First-principles data

Crystal	Space group	Case	Method	Remark	Result
CHCHCHCCH adsorbed on the Al-terminated RuAl(100) surface	-	-	rev-vdW-DF2	this method missed its lab check	formation energy referenced to gas-phase CH4 and H2 6.09 eV
O_i at the bcc Mo Σ33 (-2 -13 5)/(-3 -3 2) asymmetric boundary (33.6°)	-	MLIP stability rank 28/90 (rank 1 most stable), solute coverage 0.72 atoms/nm²	r²SCAN + Landauer transport	this method missed its lab check on pure metals' clean boundaries	RA_doped − RA_clean 0.036 fΩ m²; ASR (area-specific resistance) 0.874 fΩ m²; 1 − T̄ for electrons incident from the (-2 -13 5) grain (T̄ = mean transmission probability) 51.8 %; 1 − T̄ for electrons incident from the (-3 -3 2) grain (T̄ = mean transmission probability) 51.1 %; Landauer–Büttiker conductance per unit area 0.5891 ×10¹⁵ S/m²
HCl adsorbate on PtSi(011) with Si termination, indexed with axes b < a < c	-	-	detailed balance with unit sticking on rev-vdW-DF2	this method missed its lab check on binding energies	base-10 logarithm of the desorption rate constant in s⁻¹ at 200 °C 11.8; base-10 logarithm of the desorption rate constant in s⁻¹ at 300 °C 12.1; base-10 logarithm of the desorption rate constant in s⁻¹ at 400 °C 12.3
CoSi2(111) (bare, Si-Co-Si termination)	-	C atom (in C2H5; bonded to 2 H and C, and to Si of the surface) of reacted GaEt3 (split into C4H10Ga (on Co and Si) and C2H5 (on Si)), 0.91 nm⁻² coverage	r²SCAN+rVV10	other products may be lower	bond length d(C-H) 1.10 angstrom; bond length d(C-C) 1.52 angstrom; interatomic distance of the C-Si bond (adsorbate to substrate) 1.91 angstrom; vertical offset Δz from the highest non-H atom of the pre-adsorption surface 1.9 angstrom
reaction Rh(acac)3* → Rh(CH3C(O)CHC(CH2)O)(acac)2* + H* on Rh(111) precovered with 3.8 NH per nm²	-	1.57 nm² cell, acac: acetylacetonate	harmonic transition-state theory on optB88-vdW//rev-vdW-DF2	the same calculation in rev-vdW-DF2 missed its lab check on clean surfaces' barriers; may be too fast, as any rise to the separated fragments isn't counted	log10 of the forward rate coefficient in s⁻¹ at 200 °C 8.5; log10 of the forward rate coefficient in s⁻¹ at 300 °C 9.4; log10 of the forward rate coefficient in s⁻¹ at 400 °C 10.1
gaseous MnH(CO)⁻	-	quartet, anion of: carbonylhydridomanganese	PBE0-D3(BJ)//ωB97X-D3(BJ)	-	electronic energy of the sextet state with respect to the quartet state 0.05 eV
atomic O adsorbed on fluorinated monoclinic HfO2(-111), with 18.3 F per nm²	-	adsorbate density 0.76 nm^-2	r²SCAN+rVV10	the surface is metastable, as it has a lower form; a bond of the surface opens	closest bonding distance of adsorbate O to surface Hf 2.23 angstrom; shortest bond from adsorbed O to substrate O 1.49 angstrom
interstitial B at the C54-TiSi2(001)/Ti-terminated TiN(111) coincidence interface	-	one solute atom in 1.38 nm², cells matched 7:19 at the surfaces, in-plane twist 4.2°, TiN strains -3.1% and -3.6%, abc setting ordered shortest to longest	PBEsol	the same calculation in r2SCAN missed its lab check; an idealized interface, with no sites tried inside the TiN; the host has moments that may be an artifact; the interface was relaxed in a higher electronic state; the conductor would break within itself first	solute-induced change in the work of separation per solute atom in the Rice-Wang model, solute on the TiSi2 side after fracture (negative = embrittling) 0.33 eV
amorphous SiO2 film surface with an areal OH density of 4.1/nm²	-	reaction O-H* + HfCl4 → O-HfCl3* + HCl at a full inhibitor layer of (3-aminopropyl)triethoxysilane (bound by APTES + H* → SiC7H18NO2* + C2H6O; 1.4 per nm²), less one molecule per cell,, in-plane cell area 1.45 nm²	optB88-vdW//r²SCAN+rVV10	not checked against measurements; one patch of a glass that a learned potential made; the slab has a lower form	ΔE‡ relative to the separated reactants -0.98 eV; energy barrier with respect to the adsorbed state 0.77 eV; change in transition-state energy due to the inhibitor (inhibited − uninhibited, most favorable site on each) -0.29 eV; ΔE, separated reactants → adsorbed products -1.07 eV; net reaction energy with reactants and products at infinite separation -0.91 eV
rhombohedral Ir3 La1	R-3m	DFT-r2SCAN optimised crystal structure	r2SCAN	-	average Fermi velocity 2.88 ×10⁵ m/s
amorphous Ta2O5 surface with 4.7 OH groups per nm² on which MoCl5 has dissociated into adsorbed MoCl4 and Cl (one O atom moves from the surface to Mo as the product relaxes)	-	reaction MoOCl4* + H2 → MoHCl4(OH)*, in-plane cell area 1.27 nm²	r²SCAN+rVV10	not checked against measurements; a higher saddle may lie on the way; one patch of a glass that a learned potential made; the precursor's own reaction is doubtful; the reference surface relaxed to a lower form; the slab has a lower form	energy barrier with respect to the adsorbed state 1.85 eV; ΔE‡ relative to the separated reactants 1.75 eV
wurtzite aluminum nitride	P6_3mc	Cd atom occupying an Al lattice site, spin magnetic moments of 2 and 1 μB in charge states +1 and 0, respectively	DD-r²SCAN	-	mass-weighted lattice relaxation ΔQ between the +1 and 0 charge states 1.23 amu^½ Å; peak atomic displacement for the +1/0 charge-state pair 0.09 angstrom
Ba-W co-doped m-ZrO2 (P21/c), 6.25 cat% Ba and 6.25 cat% W	-	stress-free, Zr28Ba2W2O64 SQS supercell, one configuration	r²SCAN+rVV10	-	average clamped static dielectric constant 24.1; lowest eigenvalue of the clamped static dielectric tensor 19.5; intermediate principal clamped static permittivity ε^S 25.4; largest eigenvalue of the static dielectric tensor at fixed strain 27.5
uncovered Ru(0001) vs. NH2/NH-terminated amorphous Si3N4 (4.3 and 4.3 per nm² respectively)	-	initial uptake of bis(ethylcyclopentadienyl)ruthenium after the inhibitor 3-hexyne (100 Pa; a layer with a one-molecule gap in each cell wherever it stays), precursor supplied at 10 Pa	transition-state theory on r²SCAN+rVV10 (no better than guessing on published processes)	this method missed its lab check on sticking probabilities; first steps on ideal surfaces, not a film's selectivity; one patch of a glass that a learned potential made; the slab has a lower form; this approach missed its lab check on selectivity; uptake on Ru(0001) is rough; uptake on Si3N4 is rough	base-10 logarithm of the uptake rate on Ru(0001) relative to Si3N4 at 150 °C 19.8; base-10 logarithm of the uptake rate on Ru(0001) relative to Si3N4 at 250 °C 16.0; base-10 logarithm of the uptake rate on Ru(0001) relative to Si3N4 at 350 °C 13.4
2×1-reconstructed clean Si(001)	-	reaction SiH3CH3(g) → SiH2CH3* + H* (dissociative adsorption; SiH2CH3 goes to the Si atom and H to the Ga atom) at the two atoms of one dimer (bare Si and bare Ga), in-plane supercell area 2.36 nm²	transition-state theory on HSE06-D3(BJ)//r²SCAN+rVV10	r2SCAN+rVV10 missed its lab check on barriers; a lower path may exist	log10[k(800 °C)/s⁻¹], starting from the adsorbed state 9.1; log10[k(1000 °C)/s⁻¹], starting from the adsorbed state 9.6
polar orthorhombic (Pca21) ZrO2 with Y on 6.25% of the cation sites and compensating vacancies on 1.56% of the O sites	-	biaxially strained (+1%) (111) film, single Zr30Y2O63 SQS, coherent polarization reversal through the tetragonal structure	HSE06 on r²SCAN+rVV10 geometries	not checked against measurements	switching barrier E_b 27.5 meV per formula unit